DFT results

PBE gives GaYBN3 in P3m1 an electron effective mass of 0.23 electron masses. LAK gives Sn5MgO6 in P4mm (+1.6% biaxial strain in the (001) plane) an electron effective mass of 0.38 electron masses.